Task: estimate the DFT (PBEsol) result for Fe3Pd3Pt2Ni2 [Pm, no. 6].
Answer: Pd-site bond distance averaged over the first neighbor shell 2.709 Å

Task: estimate the r2SCAN meta-GGA result for PdTlSe [C2/m, no. 12].
Answer: Pd-site bond distance averaged over the first neighbor shell 2.487 Å

Task: estimate the r2SCAN meta-GGA result for Pd3IrGe4 [C2/m, no. 12].
Answer: Pd-site bond distance averaged over the first neighbor shell 2.783 Å